| formula | symmetry | case | experimental value | functional | remark | result |
|---|---|---|---|---|---|---|
| hafnium(IV) oxide | Pca2$_1$ | pair made of a C dopant on an O site and a Si dopant on a Hf site, charge +1, spin 1/2, on the O site with 4 Hf at a mean 2.18 Å, about C1 symmetry, nucleus: Hf with 7 O at 2.03 to 2.27 Å, 3.47 Å from the atom with the most spin | - | DFT-HSE06 | the electron may be partly the host's own; the isotropic part lacks core polarization | smallest-magnitude principal value of the ¹⁷⁷Hf hyperfine tensor 13.4 MHz; ¹⁷⁷Hf A-tensor eigenvalue of intermediate magnitude 13.7 MHz; ¹⁷⁷Hf A-tensor eigenvalue of largest magnitude 17.0 MHz |
| α-quartz silicon(IV) oxide | P3$_2$21 | pair made of a Ge dopant on a Si site and an O monovacancy, net magnetization 1 μB (q = +1), 0 μB (q = 0), metastable geometry for q = +1 | - | HISS | one charge is never the lowest (negative U); such values missed their lab check | structural relaxation energy of the q = +1 state from the atomic positions of the q = 0 state 1.68 eV; Huang–Rhys S of the final charge state +1 after a vertical transition at the geometry of charge state 0 60; effective phonon energy ħΩ in charge state +1, along the +1/0 configuration coordinate 24 meV; structural relaxation energy of the q = 0 state from the atomic positions of the q = +1 state 2.61 eV; Huang–Rhys S of the final charge state 0 after a vertical transition at the geometry of charge state +1 53; effective phonon energy ħΩ in charge state 0, along the +1/0 configuration coordinate 45 meV |
| gallium monophosphide | - | Sn dopant on a P site, charge 0, spin 1/2, about C1 symmetry, nucleus: P with 4 Ga at 2.34 to 2.37 Å, 3.94 Å from the atom with the most spin | - | DD-PBE0 on HSE06 geometries | the isotropic part lacks core polarization | isotropic hfcc a(³¹P) 27.1 MHz; dipolar ³¹P hyperfine coupling T (A∥ = A$_{iso}$ + 2T) 18.9 MHz |
| reaction HfCp2Cl* → HfCp2* + Cl* on Hf/N-terminated HfN(100) | - | - | - | optB88-vdW//rev-vdW-DF2 | this method puts whole depositions too far uphill | reaction energy at infinite separation of the adsorbed species 0.10 eV |
| indium gallium zinc oxide | P2/m | pair made of a Mg dopant on a Zn site and an In monovacancy, ordered-cation cell, In site, coordination number 6 (O), d$_{avg}$ = 2.19 Å, M = 1 μB (q = -2), M = 0 μB (q = -3) | - | HISS | the same atoms are lower as another defect; the pair isn't bound at some charges | offset ΔQ of the potential energy curve minima for charge states -2 and -3 3.06 amu^½ Å; largest shift in atomic position between the relaxed -2 and -3 charge states 0.17 Å |
| the reaction CH3CH2OH* → CH3CHOH* + H* on Ru(0001) precovered with 4.9 C2H5 per nm² | - | 1.02 nm² cell | - | harmonic transition-state theory on r2SCAN+rVV10//rev-vdW-DF2 | the same calculation in rev-vdW-DF2 missed its lab check on clean surfaces' barriers; the layer has a lower arrangement that the search missed; the barrier may be too high, as the path starts above the reactants' lowest state; the search may have missed a lower arrangement of the layer | 200 °C forward rate constant, log10(k/s⁻¹) 1.9; 300 °C forward rate constant, log10(k/s⁻¹) 3.7; 400 °C forward rate constant, log10(k/s⁻¹) 5.1; log10 of the reverse rate constant in s⁻¹ at 300 °C, per site at unit coverages 5.1; log10 γ (reaction probability per gas-phase collision with the surface, no blocking by the layer, 300 °C) -6.8 |
| wurtzite ZnO with Ca on 25% of the cation sites | - | (0001) film at -2% biaxial strain, one quasi-random Zn36Ca12O48 cell | - | DFT-PBEsol | the same calculation in HSE06 missed its lab check | calculated band-gap energy (counting any defect levels) 1.4 eV |
| the product complex of the gas-phase ligand exchange GaF3 + Al(N(CH3)2)3 → Ga(N(CH3)2)F2 + Al(N(CH3)2)2F | - | singlet | - | ωB97X-D3(BJ) | - | S$_{rel}$ (298 K, 1 bar, separated reactants as zero) -186.3 J/(mol K); d(Ga–N) of the additional bond between the reactants 1.97 Å; bond order (Mayer) of the additional Ga···N bonding interaction between the reactants 0.69; Hirshfeld partial charge summed over the first reactant's atoms -0.37 e |
| HfF$_4$(100) | - | ligand transfer F* + GaCl3 → Cl* + GaFCl2, which hands Cl to a top Hf atom (originally bonded to 6 F), 1.52 nm² surface cell | - | transition-state theory on RPBE//r2SCAN+rVV10 | r2SCAN+rVV10 missed its lab check on barriers; a higher saddle may lie on the way; the products lie above the transition state | base-10 logarithm of the forward rate per unoccupied site in s⁻¹, from the gas at 1 Torr, 250 °C -6.5; base-10 logarithm of the forward rate per unoccupied site in s⁻¹, from the gas at 1 Torr, 350 °C -5.4 |
| β-gallium sesquioxide | C2/m | pair made of a Fe dopant on a Ga site and a Zn dopant on a Ga site, charge +2, spin 3, on the Ga site with 4 O at a mean 1.84 Å and the Ga site with 6 O at a mean 2.00 Å, about C1 symmetry, nucleus: Fe with 6 O at 1.78 to 2.16 Å, part of the defect and with the most spin | - | DFT-HSE06 | transition-metal guests' couplings missed their lab check; the ground state is unsure; the orbital term is left out, and may be large | ⁵⁷Fe hyperfine coupling constant A$_1$ (principal values A$_1$, A$_2$, A$_3$ in order of increasing magnitude) -6.31 MHz; ⁵⁷Fe hyperfine coupling constant A$_2$ (principal values A$_1$, A$_2$, A$_3$ in order of magnitude) -11.9 MHz; ⁵⁷Fe hyperfine A-tensor principal value (largest in magnitude) -14.8 MHz; core spin-polarisation part of the isotropic HFCC a$_{iso}$ of ⁵⁷Fe -20.8 MHz |
| isolated Al adatom on Mo(110) under 3% biaxial compressive strain | - | - | - | transition-state theory on r2SCAN+rVV10 | not checked against measurements | k$_{hop}$ per path along the easiest direction (T = 25 °C) 24000 s⁻¹; k$_{hop}$ per path along the easiest direction (T = 100 °C) 1.1e+06 s⁻¹; k$_{hop}$ per path along the easiest direction (T = 250 °C) 8.8e+07 s⁻¹; k$_{hop}$ per path along the easiest direction (T = 400 °C) 9.9e+08 s⁻¹ |
| H-containing As vacancy near the interface of Al$_2$O$_3$ on an Ga-terminated GaAs(001) surface | - | 1.7 Å inside GaAs from interface 1, the cation-terminated top GaAs (001) surface capped by Al$_2$O$_3$ | - | DFT-HSE06 | one site in one model; the passivant doesn't stay bonded at the defect; its depth differs with its charge | total spin magnetisation in charge state +4 0.00 Bohr magnetons; shortest interatomic distance from the H atom to a bonded neighbour, O, charge state +4 0.969 Å; IAO charge of the H atom, charge state +4 0.42 e |
| amorphous-phase ZnSnO$_3$ | - | reaction Zn-O + NH3 → Zn-NH2 + H-O of one molecule with one Zn-O bond, for cleavage of an individual 1.92 Å Zn–O bond chosen for a low-lying transition state, target Zn bearing 4 O, departing O shared by 2 Zn and 1 Sn at 123° and 125° to that bond | - | PBE0-D3(BJ) on r2SCAN+rVV10 geometries | a learned potential made the glass | calculated E$_g$(Γ) before the molecule arrives 3.16 eV; calculated zone-centre energy gap of the cell before the neighbouring molecule reacts 3.19 eV |
| lone aluminum adatom at an A step on Al(111) whose edge has titanium in every second site | - | - | - | r2SCAN+rVV10 | this method missed its lab check on barriers; probably depends on the cell's size; the slab's magnetism may be an artefact; the added element's arrangement is assumed | hop barrier on the terrace at the top of the step 0.133 eV; step-edge crossing barrier for a downward hop, referenced to the adatom at the upper edge 0.435 eV; downhill exchange barrier at the step, from the upper edge 0.056 eV; Ehrlich–Schwöbel barrier via atomic exchange (saddle-point energy at the step minus that on the terrace) -0.158 eV |
| Ni3Si | Pm-3m | dissolved Cd, rich limits set by the pure elements or spontaneous vacancies, ignoring other compounds | - | DFT-r2SCAN | not checked against measurements | activation energy for interstitial diffusion at equilibrium under Ni-rich conditions, referenced to the most stable site 6.42 eV; activation energy for interstitial diffusion at equilibrium under Si-rich conditions, referenced to the most stable site 5.83 eV |
| amorphous In-Ga oxide (In:Ga = 1:2) | - | O atom (bonded to 3 Ga; 3.47 Å from the defect) at an O vacancy holding one H (charge +1; as H on metal; the missing O was bonded to 1 In and 3 Ga; nearest metals Ga at 1.9 Å, Ga at 1.9 Å, Ga at 2.4 Å, In at 2.7 Å and Ga at 3.2 Å) | - | LAK on r2SCAN geometries | such values missed their lab check; a learned potential made the glass | C_Q(¹⁷O) 5.80 MHz |
| an O vacancy near the interface of amorphous La2O3 on amorphous SiO2 | - | 3.3 Å into the amorphous SiO2 from interface 1, at a site bonded to 2 Si | - | DFT-HSE06 | one site in one model; a metastable level; not converged with the cell's size; this method missed its lab check | ε(-1/-2) − E$_{VBM}$, a-La$_2$O$_3$ 3.41 eV; E$_c$ − E(-1/-2), amorphous La$_2$O$_3$ 1.31 eV; ε(-1/-2) − E$_{VBM}$, a-SiO$_2$ 5.43 eV; E$_c$ − E(-1/-2), amorphous SiO$_2$ 2.04 eV |
| Al$_2$O$_3$/Al$_{0.25}$Ga$_{0.75}$N(0001) stack | - | Al atom (bonded to 1 H at 1.69 Å and 4 O at 1.80 to 1.88 Å; bonded to the added H; 1.7 Å into the amorphous Al2O3 from the interface at the Ga face (0001) of Al0.25Ga0.75N) at interstitial H (charge -1; 0.3 Å into the amorphous Al2O3 from the interface at the Ga face (0001) of Al0.25Ga0.75N) in a stack | - | PBEsol ΔSCF on HSE06 geometries | atoms' shifts narrowly missed their lab check; one small model of the interface; the glass has partly ordered; the frozen core made Al's shifts 12% off in test molecules | Al 2p core-level shift (CLS) referenced to the same atom in the defect-free cell -0.97 eV; Al 2p chemical shift due to initial-state effects, relative to the same atom in the defect-free system -0.73 eV; final-state component of the Al 2p CLS vs. the same atom in the defect-free cell -0.24 eV |
| cathodic reaction of [Sn(HPO$_4$)(OH)$_3$(H$_2$O)$_2$]⁻ with 2 H⁺ and 2 e⁻ to give [Sn(HPO$_4$)(OH)(H$_2$O)]⁻ and 3 H$_2$O in aqueous media | - | ligand, in any protonation state: phosphate | - | r2SCAN-D4/SMD//B3LYP-D4 with no outer waters | the same calculation in ωB97M-V/SMD missed its lab check; the method's mean absolute error on like measurements is 0.26 V | standard reduction potential on the SHE scale 0.21 V |
| surface reaction CHCCHCHCCH_ads → CHCCHCHCC_ads + H_ads on single-crystal Rh(100) | - | - | - | rev-vdW-DF2 | not checked against measurements | reaction energy at infinite separation of the adsorbed species 0.07 eV |
| aluminium nitride | - | pair made of a Hf dopant on an Al site and a Zr dopant on an Al site, charge -1, spin 1/2, about Cs symmetry, nucleus: Zr with 5 N at 2.11 to 2.67 Å, part of the defect and with the most spin | - | r2SCAN on HSE06 geometries | hardly checked against measurements for such a metal; the orbital term is left out, and may be large; the isotropic part lacks core polarization; in a test radical the isotropic part was over 25% off the all-electron value | ⁹¹Zr anisotropic hyperfine coupling constant b (A∥ = a + 2b) 8.88 MHz |
| bare Ir(111) | - | ordered monolayer of the phosphonic acid C18H39O3P (R-PO(OH)2 → RPO3H* + ½ H2, R = octadecyl), 4.49 molecules per nm², 2 per cell | - | rev-vdW-DF2 | a proton has passed between the heads, so the equation gives their average form | number of tail bonds in the gauche conformation 0 per cell; ⟨N$_{bonds}$⟩ (molecule–surface) 2 per molecule; average O–Ir bond length (molecule–surface) 2.15 Å |
| decomposition of Si$_3$H$_8$* to SiH$_3$SiH$_2$SiH$_2$* + H* over silicon-terminated TaSi$_2$(10$\bar{1}$2) with preadsorbed iodine (6.5 atoms/nm²) | - | surface cell area 1.53 nm² | - | harmonic transition-state theory on r2SCAN+rVV10//rev-vdW-DF2 | the same calculation in rev-vdW-DF2 missed its lab check on clean surfaces' barriers; the surface itself rearranges; the search may have missed a lower arrangement of the layer; the barrier may be far too high, as the top wasn't joined to the reactant; no saddle, as the path falls straight to the products; further bonds break past the saddle | log10 γ (reaction probability per gas-phase collision with the surface, no blocking by the layer, 300 °C) -17.8 |
| zirconium(IV) carbide | Fm$\bar{3}$m | dissolved Si, chemical potentials bounded by the elemental phases or spontaneous vacancy formation, competing compounds not considered | - | optB86b-vdW on r2SCAN geometries | the same calculation in r2SCAN missed its lab check; this route is in doubt | Q (V_Zr mechanism, equilibrium, Zr-rich, from the most stable site) 12.98 eV; activation energy for Zr-vacancy-mediated diffusion at equilibrium under C-rich conditions, referenced to the most stable site 9.42 eV |
| elemental silicon | - | O on a lattice site, total spin moment of 1 μB in the +1 charge state and 0 μB in the 0 charge state | Si (Fd-3m): defect level below the conduction band = 0.16 eV (for O, donor, deep level), defect level below the conduction band = 0.16 eV (for O, donor, one of two levels) | DFT-r2SCAN | it has rearranged away from the named sites; one charge would lose its carrier to a band; this method missed its lab check | charge-state transition level (+/0) referenced to the VBM -0.10 eV; charge-state transition level (+/0) under the CBM 0.87 eV |
| 4H-carborundum | P6$_3$mc | pair made of a Mg dopant on a Si site and a Si antisite on the C site, quasi-cubic (k) C and Si sites, total magnetic moment 2 μ_B for q = +2 and 1 μ_B for q = +1, metastable configuration for q = +1 | - | HISS | one charge is never the lowest (negative U); it has rearranged away from the named sites; from an extrapolated curve; such barriers missed their lab check, and real ones can be far lower | electron capture barrier E$_b$ (classical, CCD, initial charge state q = +2) 0.60 eV |
| ligand redistribution WO(CH$_3$)Cl$_3$(g) + Al(CH$_3$)$_3$(g) → WO(CH$_3$)$_2$Cl$_2$(g) + Al(CH$_3$)$_2$Cl(g) | - | - | - | ωB97X-D3(BJ) | - | ΔS$_r$(T = 298 K, P = 1 bar) 1.4 J/(mol K); ZPE contribution to the enthalpy of reaction 5.0 kJ/mol |
| hafnium zirconate | Pc | C dopant on an O site, at an O site coordinated by 1 Hf and 2 Zr (mean distance 2.11 Å), magnetic moment 1 μB in charge state +1 and 0 μB in charge state 0, metastable configuration in charge state +1 | - | DD-r2SCAN | one charge is never the lowest (negative U); such values missed their lab check | vertical emission energy for recombination of a conduction band electron with the defect in charge state +1 1.82 eV; vertical optical transition energy for electron ionization at q = 0 4.04 eV |
| initially bare InP(110), after adsorbing 10.9 I per nm² | - | reaction I(g) → I(surface), 1.47 nm² cell | - | rev-vdW-DF2//r2SCAN+rVV10 | r2SCAN+rVV10 missed its lab check on metals; a rebuilt layer, which a real surface needn't reach | mean differential reaction energy over the range from zero to this coverage -2.07 eV |
| amorphous-phase GeO$_2$ | - | one H2O molecule | - | PBE0-D3(BJ) on r2SCAN+rVV10 geometries | not checked against measurements; a learned potential made the glass | solution energy E$_{sol}$ at the lowest-energy site (gas-phase reference, negative = bound, median over 5 simulation cells) -0.77 eV |
| alpha-Al2O3 | R-3c | Y on Al's site next to Y on Al's site, charge -1, spin 1/2, about C1 symmetry | - | DFT-HSE06 | - | total aluminum spin population 0.08 electrons; total oxygen spin population 0.37 electrons; total yttrium spin population 0.55 electrons |
| pristine tetragonal SrTiO$_3$(001) with SrO termination | - | etch step SF4(g) → F (on 2 Sr) + F (on 3 Sr and 1 Ti) + SF2 (on 2 O and 2 Sr), with the surface's Ti-O, Sr-O and Sr-O parted (SF4 breaking its S-F bond), 1.21 nm² surface cell | - | r2SCAN+rVV10 | not checked against measurements; the path starts from an adduct; the saddle covers only a later part of the step | E$_a$ from the initial state of the path 0.02 eV; ΔE$_{TS}$ (relative to the separated reactants) -2.88 eV |